DFT results

PBEsol gives TiZrGe (space group P4/nmm) a density of states within about 0.4 eV of the Fermi energy of 0.820 states/eV per atom.